At the r2SCAN level, CaV$_{6}$O$_{16}$ [Pm] shows a bulk elastic modulus of 55 GPa. According to r2SCAN+U, Mn7FeNO17 [P1] has a bulk elastic modulus of 139 GPa.